Simulation summary

CaYSe2F (P4/nmm) | DFT-r2SCAN | energy of formation: -2.76 eV per atom
tetragonal Cr$_{3}$W$_{2}$V (P4/mmm) | OFR2 (remark: doubtful: it includes the strain energy of another functional's geometry) | energy of formation: -0.01 eV per atom
trigonal GaRbPH (P3m1) | DFT (LDA) (remark: doubtful: it includes the strain energy of another functional's geometry) | energy of formation: -0.43 eV per atom
tetragonal PtTl$_{2}$Cl$_{5}$Br (I4mm) | MACE-MPA-0 (machine-learned potential) | energy of formation: -0.89 eV per atom
Cu3Au5 (Amm2) | DFT-PBEsol | energy of formation: -0.02 eV per atom
In2AuCoSb2 (R-3m) | PET-OMat-S (machine-learned potential) | energy of formation: -0.07 eV per atom
orthorhombic Al$_{5}$AsSe$_{4}$ (Immm) | optB88-vdW | energy of formation: -0.51 eV per atom
orthorhombic MgCaSb$_{2}$ (Pmmn) | PET-OMAD-S (machine-learned potential) | energy of formation: -0.68 eV per atom
cubic Al$_{16}$Rh$_{7}$Ti$_{6}$ (Fm$\bar{3}$m) | DFT-r2SCAN | energy of formation: -0.81 eV per atom
Li2IrI5Br (Cm) | HSE06+D3(BJ) | energy of formation: -0.99 eV per atom
monoclinic In$_{2}$Ag$_{4}$Au$_{3}$ (C2/m) | r2SCAN+SOC (remark: doubtful: it includes the strain energy of another functional's geometry) | energy of formation: -0.12 eV per atom
tetragonal AuRh$_{2}$Y$_{2}$ (P4/mbm) | TM (remark: doubtful: it includes the strain energy of another functional's geometry) | energy of formation: -0.68 eV per atom
tetragonal CoRhScSi$_{2}$ (I$\bar{4}$m2) | DFT-HSE06 (remark: doubtful: it includes the strain energy of another functional's geometry) | energy of formation: -0.92 eV per atom
trigonal AgLaS$_{2}$O$_{8}$ (P$\bar{3}$m1) | SevenNet-0 (machine-learned potential) | energy of formation: -1.79 eV per atom
hexagonal ordered Hf$_{0.125}$Zr$_{0.875}$N (P$\bar{6}$m2) | DFT-PBEsol | energy of formation: -1.88 eV per atom
orthorhombic Sn$_{2}$Ba$_{2}$S$_{3}$O$_{3}$ (Fmmm) | SCAN (remark: doubtful: it includes the strain energy of another functional's geometry) | energy of formation: -1.68 eV per atom
monoclinic InSbTe$_{2}$ (P2$_{1}$/m), nanosheet, 1-layer-thick film | r2SCAN+rVV10 | energy of formation: -0.10 eV per atom
trigonal Co$_{8}$MoNb$_{3}$ (P3m1) | DFT (LDA) (remark: doubtful: it includes the strain energy of another functional's geometry) | energy of formation: -0.13 eV per atom
orthorhombic W$_{4}$TaTi$_{3}$ (Cmm2) | r2SCAN+SOC (remark: doubtful: it includes the strain energy of another functional's geometry) | energy of formation: 0.01 eV per atom
Sc3As2S (C2/c) | DFT-r2SCAN | energy of formation: -1.81 eV per atom
rhombohedral AgPd$_{3}$Ca$_{2}$ (R$\bar{3}$m) | r2SCAN+rVV10 (remark: doubtful: it includes the strain energy of another functional's geometry) | energy of formation: -0.60 eV per atom
RhNiCu2 (I-4m2) | DFT-PBEsol | energy of formation: 0.07 eV per atom
monoclinic AgKRbAs (P2$_{1}$/m) | MACE-MPA-0 (machine-learned potential) | energy of formation: -0.38 eV per atom
hexagonal Al$_{3}$NiPd$_{2}$Zr$_{3}$ (P$\bar{6}$2m) | DFT (LDA) (remark: doubtful: it includes the strain energy of another functional's geometry) | energy of formation: -0.75 eV per atom
tetragonal Ta$_{4}$Hf$_{4}$Te$_{3}$Se (I4mm) | r2SCAN+D3(BJ) | energy of formation: -0.60 eV per atom
hexagonal BiK$_{2}$Rb (P$\bar{6}$m2) | DFT-PBEsol | energy of formation: -0.37 eV per atom
orthorhombic Zn$_{2}$Cd$_{3}$Se$_{2}$Te$_{3}$ (Imm2) | DFT (LDA) (remark: doubtful: it includes the strain energy of another functional's geometry) | energy of formation: -0.41 eV per atom
cubic Ta$_{2}$LaKO$_{6}$ (Fm$\bar{3}$m) | DFT-PBEsol | energy of formation: -2.86 eV per atom
rhombohedral PtCo$_{5}$Fe$_{2}$ (R3m) | PET-OMat-S (machine-learned potential) | energy of formation: 0.05 eV per atom
orthorhombic FeGdC$_{2}$ (Amm2) | DFT-r2SCAN (remark: doubtful) | energy of formation: -0.27 eV per atom
orthorhombic PdWSi (Pnma) | SCAN+rVV10 (remark: doubtful: it relaxed to a cell whose proportions differ from the given one's by over 8%) | energy of formation: -0.20 eV per atom
Ga2Te2S3 (C2/m) | HSE06+D3(BJ) (remark: doubtful: it includes the strain energy of another functional's geometry) | energy of formation: -0.40 eV per atom